Simulation summary

formula, space group, case, theory, remark, ΔE_sub [eV]
ramsdellite TiO2, Pnma, "H substituting for O (site 2 of 2), 1 in 16", r2SCAN, -, 4.3
Cu₂CdSnS₂Se₂, "C2, No. 5", "Ga_Sn center, 1 in 4", r²SCAN+rVV10, -, -0.7
chalcopyrite CuBSe₂, -, "Hg_B center, 1 in 8", HSE06, doubtful: it includes the strain energy of another functional's geometry, 1.3
KNa₂Cu₃P₂, "R3̄m, No. 166", "Pd_Cu center, 1 in 12", LDA, doubtful: it includes the strain energy of another functional's geometry, -0.2